splitting of surface-bound SiCl₃N(C(CH₃)(NCH₃))(CH₃) into surface-bound SiCl₂N(C(CH₃)(NCH₃))(CH₃) and one chlorine adatom on the CoSi(100) face terminated by both cobalt and silicon by optB88-vdW//rev-vdW-DF2 (remark: the same calculation in rev-vdW-DF2 missed its lab check; DFT didn't follow the whole path) -> energy of the transition state relative to the gas-phase reactant -1.13 eV